Calculated properties

Crystal, Space group, Theory, Formation energy [eV per atom]
CsLiZnS2, #119, PET-MAD-S 1.6 (machine-learned potential), -1.37